First-principles data

Ru in P63/mmc, Ga on Ru's site at the I2 stacking fault on (0001) by r2SCAN (remark: not checked against measurements; the reference site may not be converged) => E_seg at the site nearest the fault plane, negative for binding -0.490 eV
bond scission in a free NbO(OH) molecule to form NbO and OH by ωB97M-V//ωB97X-D3(BJ) (remark: not checked against measurements) => bond cleavage energy at 0 K 4.70 eV
amorphous In-Ga-Zn-O (In:Ga:Zn = 4:2:3), Ga atom (bonded to 4 O; 2.36 Å from the defect) at interstitial H (charge +1; as a hydroxyl; nearest metals Ga at 2.4 Å, In at 2.7 Å, Ga at 2.8 Å, In at 2.8 Å and In at 2.8 Å) by LAK on r2SCAN geometries (remark: such values missed their lab check; a learned potential made the glass) => gallium-71 quadrupolar coupling C_Q -18.2 MHz
elemental silicon, substitutional Sb dopant next to N in an interstitial position, net magnetization 1 μB (q = +1), 0 μB (q = 0) by r2SCAN + one-dimensional multiphonon theory with HSE06 coupling (remark: the carrier changes its orbital on the way; from an extrapolated curve; such values missed their lab check badly, and real capture can be far faster) => hole trapping cross-section at 300 K, direct multiphonon mechanism, trap charge 0 before capture 4e-16 cm²
decomposition of adsorbed HCOOH to adsorbed HCO and adsorbed OH on Ir(111) with 11.6 preadsorbed F atoms per nm², surface cell area 1.03 nm² by rev-vdW-DF2 => TS C···O distance (bond cleavage) 1.99 Å, magnitude of the TS imaginary frequency with the slab atoms held fixed 301 cm^-1, Q_ads^TS (Bader, net) -0.26 e, change in forward activation energy on including zero-point energy -0.08 eV
layered hexagonal (held flat) AlN with Mg on 25% of the cation sites and Ti on 25% of the cation sites, stress-free, one quasi-random Al24Mg12Ti12N48 cell by r2SCAN+rVV10 => cell volume normalised by the number of cation sites 21.13 Å^3, unit-cell c/a ratio 1.235
quartz (silicon(IV) oxide) in P3221, N replacing O, net magnetization 1 μB (q = 0), 0 μB (q = -1) by HSE06 (remark: such values missed their lab check) => luminescence band width at 0 K for capture of an electron by the defect with charge 0 0.73 eV, emission FWHM at 0 K for hole capture in charge state -1 0.72 eV
reaction O2* → 2 O* on Mo/Si-terminated tetragonal MoSi2(110) by rev-vdW-DF2 (remark: it probably has a faster way to split; the saddle is mainly another motion than the bond's breaking) => O···O distance in the TS, breaking bond 1.50 Å, magnitude of the TS imaginary frequency with the slab atoms held fixed 135 cm^-1, Q_ads^TS (Bader, net) -1.35 e, change in forward activation energy on including zero-point energy -0.02 eV